Within PBEsol+D3(BJ), rhombohedral CaLa2SnO6 (R3) (remark: doubtful: it includes the strain energy of another functional's geometry) is found to have a formation enthalpy of -3.03 eV/atom.

Within DFT-PBEsol, orthorhombic RbAg2H3 (Immm) is found to have an electron effective mass of 0.15 m₀.

Within optPBE-vdW, rhombohedral Cd3Be4S6Se (R3m) is found to have an atomic volume of 19.7 Å^3/atom.

cubic Fe2CoSi (F-43m) (at the lattice parameters of Fe2CoGe) was studied in DFT-PBEsol, where its DOS near E_F (about ±0.2 eV) equals 0.446 states/eV per atom, its average Fermi velocity equals 3.841 10⁵ m/s, its spin polarisation near the Fermi level equals 41.01 % and its maximum atom-resolved spin moment equals 2.678 μB.